Calculated properties

Calculations on the reaction [C4H10O3P]* + Ru(tmm)(CO)3 → [C4H10O3P]Ru(tmm)(CO)2* + CO (Ru(tmm)(CO)3 = tricarbonyl(trimethylenemethane)ruthenium) at a full inhibitor layer of butylphosphonic acid (bound by BuPO3H2 → PC4H10O3* + H*; 3.8 per nm²), less one molecule per cell, on bare TiSi2(001) in the C54 phase (1.57 nm² surface unit cell) with r²SCAN+rVV10 (remark: an unconfirmed saddle; the slab has a lower form) yield a Bader charge of the reacting O atom at the transition state of -1.48 e, a Bader charge of the reacting Ru atom at the transition state of 0.89 e and a Bader charge of the reacting C atom at the transition state of 1.16 e.